First-principles data

Cr at the coincidence-site interface joining Mo(001) to TiN(001), one solute atom per 0.79 nm², with TiN strained -0.7% and -0.7% to fit a 8:9 surface-cell match at 45° rotation by DFT (r2SCAN) (remark: this method missed its lab check; an idealized interface, with no sites tried inside the TiN) → Rice-Wang change in the work of separation per solute atom (negative if embrittling) (solute on the Mo fracture surface) -0.01 eV, change in the work of separation per area (solute on the Mo fracture surface) 0.00 J/m²
N solute at the Σ19 (116)/[1$\bar{1}$0] symmetrical tilt grain boundary of bcc W, A = 0.62 nm² per solute by DFT (r2SCAN) (remark: only its sign was checked against measurements; the host has moments that may be an artifact) → Rice-Wang change in the work of separation per solute atom (negative if embrittling) (solute at its most stable site on either fracture surface) -1.10 eV, change in the work of separation per area (solute at its most stable site on either fracture surface) -0.28 J/m²
Sb at the Σ3 (112)[1$\bar{1}$0] symmetric tilt grain boundary of bcc Mo, A = 0.73 nm² per solute by DFT (PBEsol) (remark: only its sign in r2SCAN was checked against measurements) → Rice-Wang change in the work of separation per solute atom (negative if embrittling) (solute at its most stable site on either fracture surface) -2.81 eV
Cu at the coincidence interface of Ir(111) with Ti(0001), one solute atom per 1.02 nm², matched at 16:13 surface cells, rotated by 13.9°, Ti strained by 2.7% and 2.7% by RPBE (remark: the same calculation in r2SCAN missed its lab check; an idealized interface, with no sites tried inside the Ti; the interface's composition is only metastable; a lower structure may exist; the conductor would break within itself first) → Rice-Wang change in the work of separation per solute atom (negative if embrittling) (solute on the Ti fracture surface) -0.12 eV
Rh (fcc) sigma-3 (112)[1$\bar{1}$0] symmetric tilt grain boundary containing Ti, A = 0.71 nm² per solute by RPBE (remark: only its sign in r2SCAN was checked against measurements) → Rice-Wang change in the work of separation per solute atom (negative if embrittling) (solute at its most stable site on either fracture surface) -0.19 eV
Co at the coincidence interface of Mo(110) with N-terminated wurtzite AlN(000-1), one solute atom per 0.84 nm², matched at 6:5 surface cells, rotated by 19.5°, AlN strained by 1.4% and -0.6% by DFT (PBEsol) (remark: the same calculation in r2SCAN missed its lab check; an idealized interface, with no sites tried inside the AlN) → Rice-Wang change in the work of separation per solute atom (negative if embrittling) (solute on the Mo fracture surface) -0.10 eV
W substituting for Cu at the coincidence interface of Al-terminated θ-CuAl2(001) with Ta-terminated WC-type TaN(0001), one solute atom per 1.08 nm², matched at 3:15 surface cells, rotated by 15°, TaN strained by 0.1% and -3.7% by RPBE (remark: the same calculation in r2SCAN missed its lab check; an idealized interface, with no sites tried inside the TaN; may depend strongly on the coverage; the conductor would break within itself first; the fracture surfaces are metastable) → Rice-Wang change in the work of separation per solute atom (negative if embrittling) (solute on the CuAl2 fracture surface) -0.36 eV
MoSi$_2$ (C11b) (211) twin boundary with Ru on Mo sites, A = 0.85 nm² per solute by DFT (r2SCAN) (remark: not checked against measurements) → Rice-Wang change in the work of separation per solute atom (negative if embrittling) (solute at its most stable site on either fracture surface) -1.10 eV, change in the work of separation per area (solute at its most stable site on either fracture surface) -0.21 J/m², free-surface segregation energy from a substitutional site in bulk MoSi2 (negative if bound) (solute at its most stable site on either fracture surface) -1.64 eV
Ta at the coincidence interface of Ru(0001) with N-terminated wurtzite AlN(000-1), one solute atom per 0.76 nm², matched at 4:3 surface cells, rotated by 30°, AlN strained by 0.5% and 0.5% by DFT (PBEsol) (remark: the same calculation in r2SCAN missed its lab check; an idealized interface, with no sites tried inside the AlN) → Rice-Wang change in the work of separation per solute atom (negative if embrittling) (solute on the Ru fracture surface) 1.20 eV
interstitial F at the coincidence interface of tetragonal MoSi2(110) with O-terminated α-quartz SiO2(0001), one solute atom per 1.59 nm², with SiO$_2$ strained 4.4% and 4% to fit a 9:7 surface-cell match at 19° rotation by DFT (r2SCAN) (remark: this method missed its lab check; an idealized interface, with no sites tried inside the SiO2; the partner has distorted; on the faces it's nearly two separate defects; the conductor would break within itself first; the fracture surfaces are metastable; the bare oxygen-rich face may have a lower form) → Rice-Wang change in the work of separation per solute atom (negative if embrittling) (solute on the MoSi2 fracture surface) 0.01 eV, change in the work of separation per area (solute on the MoSi2 fracture surface) 0.00 J/m²
TiSi$_2$ (Strukturbericht C54), (101) twin boundary, Ru on Si site, one solute atom per 0.80 nm², Miller indices for the setting with short a, intermediate b and long c by DFT (PBEsol) (remark: not checked against measurements) → Rice-Wang change in the work of separation per solute atom (negative if embrittling) (solute at its most stable site on either fracture surface) -0.67 eV
interfacial O in the Mo(110)/Si$_3$N$_4$(0001) coincidence interface (beta polymorph of Si$_3$N$_4$), one solute atom per 1.05 nm², with Si$_3$N$_4$ strained 3.6% and 1.5% to fit a 15:2 surface-cell match at 19.5° rotation by DFT (r2SCAN) (remark: this method missed its lab check; an idealized interface, with no sites tried inside the Si3N4; a lower structure may exist; the fracture surfaces are metastable; the parted face has a broken bond, near which the guest sits; includes a transfer of charge that parted faces wouldn't have) → Rice-Wang change in the work of separation per solute atom (negative if embrittling) (solute on the Si3N4 fracture surface) 1.21 eV, change in the work of separation per area (solute on the Si3N4 fracture surface) 0.18 J/m²
tantalum at the Σ7 (321)[$\bar{1}$11] symmetric tilt grain boundary in fcc iridium, A = 0.83 nm² per solute by DFT (r2SCAN) (remark: only its sign was checked against measurements) → Rice-Wang change in the work of separation per solute atom (negative if embrittling) (solute at its most stable site on either fracture surface) -0.17 eV, change in the work of separation per area (solute at its most stable site on either fracture surface) -0.03 J/m²
substitutional Co on the Al site at the coincidence-site interface of Al-terminated θ-CuAl$_2$(001) and TiN(001), one solute atom per 0.72 nm², with TiN strained 0.3% and 0.3% to fit a 1:4 surface-cell match at 0° rotation by DFT (PBEsol) (remark: the same calculation in r2SCAN missed its lab check; an idealized interface, with no sites tried inside the TiN) → Rice-Wang change in the work of separation per solute atom (negative if embrittling) (solute on the CuAl2 fracture surface) 0.62 eV
interfacial Ge in the Rh(111)/N-TiN(111) coincidence interface (N-terminated TiN), one solute atom per 1.00 nm², with TiN strained -0.4% and -0.4% to fit a 16:13 surface-cell match at 13.9° rotation by RPBE (remark: the same calculation in r2SCAN missed its lab check; an idealized interface, with no sites tried inside the TiN) → Rice-Wang change in the work of separation per solute atom (negative if embrittling) (solute on the Rh fracture surface) -0.74 eV
W replacing Si at the Σ11 (113)[1$\bar{1}$0] STGB in fluorite-structure NiSi$_2$, A = 0.72 nm² per solute by RPBE (remark: not checked against measurements; the cut leaves faces that lie above the crystal's plain ones) → Rice-Wang change in the work of separation per solute atom (negative if embrittling) (solute at its most stable site on either fracture surface) 0.98 eV